formula, symmetry, system, theory, remark, result
cubic Cu, Fm-3m, "interstitial N paired with Zr substituting for Cu, 108-site cell, d_pair = 4.11 Å, 1 host neighbor in common, CN(N–Cu) = 6", PBEsol on rescaled r2SCAN geometries, not checked against measurements; may not be converged with the k-mesh, "E_bind (> 0 attractive, < 0 repulsive) 0.006 eV"
Ru, P63/mmc, "H-H pair (interstitial H), 96-site supercell, 5.16 Å apart, sharing no host neighbours, each H beside 6 Ru", PBEsol on rescaled r2SCAN geometries, not checked against measurements, "E_bind (> 0 attractive, < 0 repulsive) -0.005 eV"
single Cd atom on suspended single-layer 1H-TaS2 with one V_S in the top face, -, -, r2SCAN+rVV10 on rev-vdW-DF2 geometries, "this method missed its lab check; noisy, as this method makes the sheet falsely magnetic", "adsorption energy at the most stable site, relative to the isolated atom (positive = bound) 1.30 eV; saddle-point energy for passing through, measured from the free-atom limit 2.69 eV; energy of the most strongly bound site measured from the adatom state on the pristine sheet -0.68 eV; transition-state energy for passing through the sheet, relative to an adatom on the pristine sheet 3.31 eV"
Al, Fm-3m, "B-O pair (interstitial B and interstitial O), 108-site supercell, 5.19 Å apart, sharing no host neighbours, B beside 6 Al, O beside 4 Al", r2SCAN, not checked against measurements, "E_bind (> 0 attractive, < 0 repulsive) 0.043 eV"
"lone Au adatom on a suspended 1T-PtSe2 sheet, one layer thick, with a single Pt vacancy", -, -, RPBE on r2SCAN+rVV10 geometries, the same calculation in r2SCAN+rVV10 missed its lab check; a much deeper state that heals the lattice may be missing; a lower state that displaces an atom of the sheet isn't counted, "adsorption energy at the most stable site, relative to the isolated atom (positive = bound) 1.85 eV; energy of the most strongly bound site measured from the adatom state on the pristine sheet -1.14 eV"
Al adatom on free-standing 1H-MoS2 monolayer with a Mo monovacancy, -, -, RPBE on r2SCAN+rVV10 geometries, the same calculation in r2SCAN+rVV10 missed its lab check, "adsorption energy at the most stable site, relative to the isolated atom (positive = bound) 6.81 eV; energy of the most strongly bound site measured from the adatom state on the pristine sheet -5.82 eV"
single Ni atom on unsupported graphene with a 5-7-7-5 Stone-Wales defect, -, -, rev-vdW-DF2 on r2SCAN+rVV10 geometries, the same calculation in r2SCAN+rVV10 missed its lab check, "adsorption energy at the most stable site, relative to the isolated atom (positive = bound) 1.92 eV; saddle-point energy for passing through, measured from the free-atom limit 1.16 eV; energy of the most strongly bound site measured from the adatom state on the pristine sheet -0.41 eV; transition-state energy for passing through the sheet, relative to an adatom on the pristine sheet 2.67 eV"
cubic Mo, Im-3m, "interstitial N paired with Al substituting for Mo, 108-site supercell, pair separation 3.53 Å, 2 common host neighbors, N coordinated by 6 Mo", RPBE on rescaled r2SCAN geometries, "not checked against measurements; the interaction reaches far, so further shells and periodic images may matter", "E_bind (> 0 attractive, < 0 repulsive) 0.146 eV"
single Au atom on freestanding pristine hexagonal bilayer SiO2, -, -, HSE06+rVV10 on r2SCAN+rVV10 geometries, the same calculation in r2SCAN+rVV10 missed its lab check, "adsorption energy at the most stable site, relative to the isolated atom (positive = bound) 0.37 eV; saddle-point energy for passing through, measured from the free-atom limit 0.46 eV"
Mo adatom on free-standing 1H-TaS2 monolayer with a Ta monovacancy, -, -, RPBE on rev-vdW-DF2 geometries, the same calculation in r2SCAN+rVV10 missed its lab check, "adsorption energy at the most stable site, relative to the isolated atom (positive = bound) 10.58 eV; energy of the most strongly bound site measured from the adatom state on the pristine sheet -6.73 eV"
Pd on free-standing pristine 1L h-BN under +6% biaxial strain (tensile), -, -, RPBE on r2SCAN+rVV10 geometries, the same calculation in r2SCAN+rVV10 missed its lab check, "adsorption energy at the most stable site, relative to the isolated atom (positive = bound) 0.79 eV; saddle-point energy for passing through, measured from the free-atom limit 4.09 eV"
"one Rh atom on free-standing monolayer 1T-SnS2 with two S vacancies, one in each face and as close as they can be", -, -, r2SCAN+rVV10, this method missed its lab check, "adsorption energy at the most stable site, relative to the isolated atom (positive = bound) 6.11 eV; saddle-point energy for passing through, measured from the free-atom limit -3.87 eV; E_f at the lowest-energy site (μ_Rh = bulk Rh) -0.32 eV; transition-state energy for passing through the sheet, relative to bulk Rh 1.91 eV; energy of the most strongly bound site measured from the adatom state on the pristine sheet -1.47 eV; transition-state energy for passing through the sheet, relative to an adatom on the pristine sheet 0.76 eV"
Ca adatom on free-standing graphene with a hexavacancy (one six-membered ring missing) whose 6 rim atoms are replaced by O, -, -, rev-vdW-DF2 on r2SCAN+rVV10 geometries, the same calculation in r2SCAN+rVV10 missed its lab check, "adsorption energy at the most stable site, relative to the isolated atom (positive = bound) 1.88 eV; energy of the most strongly bound site measured from the adatom state on the pristine sheet -0.97 eV"
one Se atom on free-standing pristine hexagonal bilayer SiO2, -, -, r2SCAN+rVV10, barely checked against measurements, "adsorption energy at the most favorable site (isolated-atom reference, positive if exothermic) 0.17 eV"
"one Zn atom on free-standing monolayer h-BN with a 21.8° tilt boundary of pentagons and heptagons, with N-N bonds", -, -, r2SCAN+rVV10, this method missed its lab check, "adsorption energy at the most stable site, relative to the isolated atom (positive = bound) 0.19 eV; saddle-point energy for passing through, measured from the free-atom limit 2.67 eV; E_f at the lowest-energy site (μ_Zn = bulk Zn) 1.49 eV; transition-state energy for passing through the sheet, relative to bulk Zn 4.35 eV; energy of the most strongly bound site measured from the adatom state on the pristine sheet -0.05 eV; transition-state energy for passing through the sheet, relative to an adatom on the pristine sheet 2.81 eV"
Cu single atom on freestanding 1H-MoS2 (monolayer) with a 21.8° tilt grain boundary of 5-7 dislocation cores and Mo-Mo bonds, -, -, RPBE on r2SCAN+rVV10 geometries, the same calculation in r2SCAN+rVV10 missed its lab check, "adsorption energy at the most stable site, relative to the isolated atom (positive = bound) 2.59 eV; saddle-point energy for passing through, measured from the free-atom limit -1.32 eV; energy of the most strongly bound site measured from the adatom state on the pristine sheet -1.82 eV; transition-state energy for passing through the sheet, relative to an adatom on the pristine sheet -0.54 eV"
Rh on free-standing pristine 1L h-BN under +4% biaxial strain (tensile), -, -, RPBE on r2SCAN+rVV10 geometries, the same calculation in r2SCAN+rVV10 missed its lab check, "adsorption energy at the most stable site, relative to the isolated atom (positive = bound) 0.89 eV; saddle-point energy for passing through, measured from the free-atom limit 4.22 eV"
single Sb atom on suspended single-layer 1H-WSe2 with one V_Se in the top face, -, -, HSE06+rVV10 on r2SCAN+rVV10 geometries, the same calculation in r2SCAN+rVV10 missed its lab check, "adsorption energy at the most stable site, relative to the isolated atom (positive = bound) 3.75 eV; saddle-point energy for passing through, measured from the free-atom limit 2.71 eV; energy of the most strongly bound site measured from the adatom state on the pristine sheet -3.44 eV; transition-state energy for passing through the sheet, relative to an adatom on the pristine sheet 3.02 eV"
one Pb atom on free-standing pristine monolayer 1H-WS2, -, -, r2SCAN+rVV10, this method missed its lab check, "adsorption energy at the most stable site, relative to the isolated atom (positive = bound) 0.95 eV; saddle-point energy for passing through, measured from the free-atom limit 7.35 eV; E_f at the lowest-energy site (μ_Pb = bulk Pb) 2.15 eV; transition-state energy for passing through the sheet, relative to bulk Pb 10.45 eV"
Sb (single atom) / free-standing pristine 1L 1T-PtSe2, -, -, rev-vdW-DF2 on r2SCAN+rVV10 geometries, the same calculation in r2SCAN+rVV10 missed its lab check; may not be converged; a lower state that displaces an atom of the sheet isn't counted, "adsorption energy at the most stable site, relative to the isolated atom (positive = bound) 1.26 eV"
Au on free-standing pristine 1L h-BN under +2% biaxial strain (tensile), -, -, RPBE on r2SCAN+rVV10 geometries, the same calculation in r2SCAN+rVV10 missed its lab check, "adsorption energy at the most stable site, relative to the isolated atom (positive = bound) -0.17 eV; saddle-point energy for passing through, measured from the free-atom limit 8.23 eV"
one Ir atom on an unsupported 1H-MoS2 monolayer in which a single Mo is replaced with Nb, -, -, r2SCAN+rVV10, this method missed its lab check, "adsorption energy at the most stable site, relative to the isolated atom (positive = bound) 4.08 eV; saddle-point energy for passing through, measured from the free-atom limit -0.93 eV; E_f at the lowest-energy site (μ_Ir = bulk Ir) 3.50 eV; transition-state energy for passing through the sheet, relative to bulk Ir 6.65 eV; energy of the most strongly bound site measured from the adatom state on the pristine sheet -0.88 eV; transition-state energy for passing through the sheet, relative to an adatom on the pristine sheet 2.27 eV"
single Ni atom on freestanding 1H-MoS2 monolayer with two adjacent S column vacancies (four S atoms missing), -, -, rev-vdW-DF2 on r2SCAN+rVV10 geometries, the same calculation in r2SCAN+rVV10 missed its lab check, "adsorption energy at the most stable site, relative to the isolated atom (positive = bound) 4.32 eV; saddle-point energy for passing through, measured from the free-atom limit -2.76 eV; energy of the most strongly bound site measured from the adatom state on the pristine sheet -0.90 eV; transition-state energy for passing through the sheet, relative to an adatom on the pristine sheet 0.66 eV"
"one W atom on free-standing monolayer 1H-MoS2 with one S vacancy in the upper face, at 2% biaxial tension", -, -, r2SCAN+rVV10, this method missed its lab check, "adsorption energy at the most stable site, relative to the isolated atom (positive = bound) 5.05 eV; saddle-point energy for passing through, measured from the free-atom limit -2.64 eV; E_f at the lowest-energy site (μ_W = bulk W) 3.31 eV; transition-state energy for passing through the sheet, relative to bulk W 5.72 eV; energy of the most strongly bound site measured from the adatom state on the pristine sheet -0.86 eV; transition-state energy for passing through the sheet, relative to an adatom on the pristine sheet 1.55 eV"
"one Bi atom on suspended single-layer h-BN with a 21.8° tilt GB made of 5-7 rings, B-B bonded", -, -, r2SCAN+rVV10, this method missed its lab check, "adsorption energy at the most stable site, relative to the isolated atom (positive = bound) 0.28 eV; saddle-point energy for passing through, measured from the free-atom limit 7.41 eV; E_f at the lowest-energy site (μ_Bi = bulk Bi) 2.27 eV; transition-state energy for passing through the sheet, relative to bulk Bi 9.96 eV; energy of the most strongly bound site measured from the adatom state on the pristine sheet -0.10 eV; transition-state energy for passing through the sheet, relative to an adatom on the pristine sheet 7.59 eV"
lone copper atom on a free-standing one-layer GaS membrane with one missing S atom in the top face, -, -, rev-vdW-DF2 on r2SCAN+rVV10 geometries, the same calculation in r2SCAN+rVV10 missed its lab check, "adsorption energy at the most stable site, relative to the isolated atom (positive = bound) 2.41 eV; saddle-point energy for passing through, measured from the free-atom limit -0.83 eV; energy of the most strongly bound site measured from the adatom state on the pristine sheet -1.53 eV; transition-state energy for passing through the sheet, relative to an adatom on the pristine sheet 0.05 eV"
"one cesium atom on an unsupported, defect-free monolayer of 1H-MoS2", -, -, r2SCAN+rVV10, this method missed its lab check, "adsorption energy at the most stable site, relative to the isolated atom (positive = bound) 2.18 eV; saddle-point energy for passing through, measured from the free-atom limit 11.87 eV; E_f at the lowest-energy site (μ_Cs = bulk Cs) -1.40 eV; transition-state energy for passing through the sheet, relative to bulk Cs 12.65 eV"
Ca (single atom) / free-standing pristine 1L 1T-TiS2, -, -, rev-vdW-DF2 on r2SCAN+rVV10 geometries, the same calculation in r2SCAN+rVV10 missed its lab check, "adsorption energy at the most stable site, relative to the isolated atom (positive = bound) 4.60 eV; saddle-point energy for passing through, measured from the free-atom limit -0.34 eV"
cubic NiAl, Pm-3m, "Ti_Al–Ti_Al defect pair, CsCl prototype, 108 atoms in the defect-free supercell", r2SCAN, not checked against measurements; may not be converged with the k-mesh, binding energy of the lowest-energy configuration found (positive = attractive) 0.043 eV
lone iron atom on a free-standing one-layer InSe membrane with one missing Se atom in the top face, -, -, rev-vdW-DF2 on r2SCAN+rVV10 geometries, the same calculation in r2SCAN+rVV10 missed its lab check, "adsorption energy at the most stable site, relative to the isolated atom (positive = bound) 3.99 eV; saddle-point energy for passing through, measured from the free-atom limit -2.03 eV; energy of the most strongly bound site measured from the adatom state on the pristine sheet -1.97 eV; transition-state energy for passing through the sheet, relative to an adatom on the pristine sheet -0.01 eV"
single Mn adatom on free-standing pristine graphene, -, -, HSE06+rVV10 on r2SCAN+rVV10 geometries, the same calculation in r2SCAN+rVV10 missed its lab check; may not be converged, "adsorption energy at the most stable site, relative to the isolated atom (positive = bound) 0.03 eV; saddle-point energy for passing through, measured from the free-atom limit 9.23 eV"
"Fe adatom on free-standing bicrystalline graphene with a pentagon-heptagon tilt boundary, θ = 21.8°", -, -, rev-vdW-DF2 on r2SCAN+rVV10 geometries, the same calculation in r2SCAN+rVV10 missed its lab check, "adsorption energy at the most stable site, relative to the isolated atom (positive = bound) 1.25 eV; saddle-point energy for passing through, measured from the free-atom limit 2.52 eV; energy of the most strongly bound site measured from the adatom state on the pristine sheet -0.71 eV; transition-state energy for passing through the sheet, relative to an adatom on the pristine sheet 3.06 eV"